## Al$_{2}$GaP$_{2}$As (Imm2)
SevenNet-0 (machine-learned potential) results
volume: 21.6 A^3/atom

## Cu2CdSnO4 (P-3m1), at 8 GPa
DFT-r2SCAN results
magnetic moment: 0.07 μB/atom

## ordered As$_{2}$S$_{2}$Te$_{0.5}$Se$_{0.5}$ (Imm2), uniaxial strain ε = +3% along [100]
HSE06@PBE results
theoretical direct band gap: 2.288 eV

## MnTe (Fm$\bar{3}$m), +0.5% equibiaxial strain in (111)
DFT-PBE results
remark: not the ground state; doubtful: it includes the strain energy of another functional's geometry
elastic strain energy: -2.418 meV/atom

## super-tetragonal BiFeO$_{3}$, +4.5% biaxial strain parallel to (001), zero out-of-plane strain
rev-vdW-DF2 results
avg. NN distance r$_{NN}$: 2.018 Å
d$_{min}$(Fe–first shell): 1.830 Å
largest Fe–ligand distance in the first coordination shell: 2.044 Å

## NbTiO4 (I-4m2)
MACE-MPA-0 (machine-learned potential) results
volume: 12.5 A^3/atom

## Hf$_{2}$TiSiO$_{8}$ (I$\bar{4}$m2), +1% equibiaxial strain in (001)
DFT-PBE results
theoretical direct band gap: 3.893 eV

## TaSbO$_{5}$ (P1), ordered, space group P1, 67% unlike pairs
DFT-PBEsol results
remark: doubtful
hole effective mass (harmonic mean over directions): 2.226 mₑ

## Sn$_{2}$SiC$_{2}$ (R3m)
DFT-PBEsol results
formation enthalpy: 1.00 eV atom⁻¹

## Nb$_{2}$B (I4/mcm)
DFT-PBEsol results
D(E) averaged from about 0.2 eV below to about 0.2 eV above E$_{F}$: 0.564 states/eV per atom

## WTaS$_{2}$Se$_{2}$ (P$\bar{6}$m2), [11$\bar{2}$0]–[0001] shear strain: +3.38%
PBE+D3(BJ) results
D(E) averaged from about 0.2 eV below to about 0.2 eV above E$_{F}$: 0.449 states/eV per atom
elastic strain energy: 1.079 meV/atom
shear component of the stress tensor: 0.495 GPa

## Ga$_{2}$S$_{2}$Te (I4/mmm)
PET-MAD-S 1.6 (machine-learned potential) results
volume: 20.1 A^3/atom